| formula | space group | case | method | result | experiment |
|---|---|---|---|---|---|
| Co2NiP2Rh | P-62m, no. 189 | +2% [0001] uniaxial strain | GGA-PBE | lattice constant a 5.983 Å; lattice constant c 6.816 Å; density 8.049 g/cm³; mean distance to the nearest neighbour 2.267 Å; shortest distance from Rh to its first shell of neighbours 2.212 Å; longest distance from Rh to its first shell of neighbours 2.394 Å | - |
| La3Mn3Al2C2 | P-4m2 | at 8 GPa | GGA-PBEsol | net magnetic moment 0.67 μB per atom | - |
| HfO6RuSr2 | P4/mmm, no. 123 | - | MACE-MPA-0 (machine-learned potential) | volume 13.5 Å³ per atom | - |
| La2ScInO6 | P4/mmm | - | GGA-PBEsol | mean electron effective mass 0.80 electron masses | - |
| cubic perovskite GeI3Na | - | - | GGA-PBEsol | density 4.150 g/cm³; mean distance to the nearest neighbour 3.116 Å; lattice constant a 5.755 Å; mean distance from the Na site to its 12 nearest neighbours 4.069 Å | - |
| ordered NaBiS1.5Te0.5 | Cm, no. 8 | +1.6% [100] uniaxial strain | PBE0@PBE | calculated band gap 2.38 eV | - |
| ordered Ga0.5Al0.5N | R3m, no. 160 | +1% (0001) biaxial strain | PET-MAD-S 1.6 (machine-learned potential) | volume 11.1 Å³ per atom | - |
| ZnSiO3 | Imm2 | started as Imm2 | GGA-PBEsol | formation energy -2.17 eV per atom | ZnSiO3 (phase not stated): formation enthalpy -306.95 kcal/mol (298 K) |